Q: What does r2SCAN on HSE06 geometries give for the point defect V_Al in corundum (Al2O3) (charge +2, spin 3/2, about C1 symmetry, nucleus: O with 4 Al at 1.86 to 1.98 Å, 2.3 Å from the atom with the most spin) (remark: a lower, rearranged state exists; the state is in doubt)?
A: The CQ(¹⁷O) is 2.97 MHz and the N↑ − N↓ in the atom's Voronoi cell is 0.132 electrons.

Task: estimate the r2SCAN on HSE06 geometries result for the point defect Fe_Ti in rutile (TiO2) (charge +1, spin 3/2, about C2v symmetry, nucleus: O with 1 Fe at 1.77 Å and 2 Ti at 2.11 Å, 1.77 Å from the atom with the most spin) (remark: this charge is never the stable one; the ground state is unsure).
Answer: CQ(¹⁷O) -7.13 MHz and N↑ − N↓ in the atom's Voronoi cell 0.122 electrons

Q: What does r2SCAN on HSE06 geometries give for the point defect Co_Zn in wurtzite ZnO [P6_3mc] (charge +1, spin 2, about Cs symmetry, nucleus: O with 4 Zn at 1.96 to 2.00 Å, 3.2 Å from the atom with the most spin)?
A: The CQ(¹⁷O) is 0.25 MHz and the N↑ − N↓ in the atom's Voronoi cell is -0.001 electrons.

Task: estimate the r2SCAN on HSE06 geometries result for N on O's site next to interstitial H in monoclinic HfO2 [P21/c] (charge +1, spin 1/2, on the O site with 3 Hf at a mean 2.08 Å, about C1 symmetry, nucleus: O with 3 Hf at 2.05 to 2.16 Å, 2.5 Å from the atom with the most spin) (remark: this charge is never the stable one; the sign means little, as η is near 1).
Answer: CQ(¹⁷O) 1.03 MHz

Task: estimate the r2SCAN on HSE06 geometries result for a nearest-neighbor C_O–F_i pair in alpha-quartz SiO2 [P3_221] (charge 0, spin 1/2, about C1 symmetry, nucleus: O with 2 Si at 1.61 Å, 2.86 Å from the atom with the most spin).
Answer: CQ(¹⁷O) -4.80 MHz and N↑ − N↓ in the atom's Voronoi cell 0.020 electrons